Computed values

HSE06 on r2SCAN geometries predicts that an O atom (bonded to 2 In, 1 Ga and 1 Zn; 3.12 Å from the defect) at an O vacancy holding one H (charge -1; as H on metal; the missing O was bonded to 2 Ga and 1 Zn; nearest metals Zn at 1.6 Å, Ga at 1.8 Å, Ga at 1.9 Å, Zn at 3.2 Å and In at 3.3 Å) in InGaZnO4 in the amorphous state (remark: such values missed their lab check; a learned potential made the glass; it may ionize in a larger cell; metals trap two of the electrons, and in HSE06 such forms are almost never as stable as charge +1) has a ¹⁷O quadrupole coupling constant (C_Q) of 2.18 MHz.